tungsten (Im3̄m, no. 229), C–vacancy complex by RPBE on rescaled r²SCAN geometries (remark: not checked against measurements) -> log10 of the vacancy concentration per host atom required to trap 50% of the C at 100 °C -27.3, log10 of the vacancy concentration per host atom required to trap 50% of the C at 400 °C -15.3, log10 of the vacancy concentration per host atom required to trap 50% of the C at 800 °C -9.8
Ni₂Al₃ (P3̄m1, no. 164), V_Ni–C complex by r²SCAN+rVV10 on rescaled r²SCAN geometries (remark: not checked against measurements) -> log10 of the vacancy concentration per host atom required to trap 50% of the C at 100 °C -16.1, log10 of the vacancy concentration per host atom required to trap 50% of the C at 400 °C -9.1, log10 of the vacancy concentration per host atom required to trap 50% of the C at 800 °C -5.9
scandium trialuminide (Pm3̄m, no. 221), V_Al–C complex by PBEsol on rescaled r²SCAN geometries (remark: not checked against measurements) -> log10 of the vacancy concentration per host atom required to trap 50% of the C at 100 °C -1.7, log10 of the vacancy concentration per host atom required to trap 50% of the C at 400 °C -1.3, log10 of the vacancy concentration per host atom required to trap 50% of the C at 800 °C -1.1
vanadium (Im3̄m, no. 229), C–vacancy complex by PBEsol on rescaled r²SCAN geometries (remark: not checked against measurements; run without spin, though r2SCAN would give the crystal moments) -> log10 of the vacancy concentration per host atom required to trap 50% of the C at 100 °C -6.2, log10 of the vacancy concentration per host atom required to trap 50% of the C at 400 °C -3.8, log10 of the vacancy concentration per host atom required to trap 50% of the C at 800 °C -2.8